Computed values

- Rb2TeI4Cl2 in I4/mmm: DFT (r2SCAN) net moment 0.00 μB per atom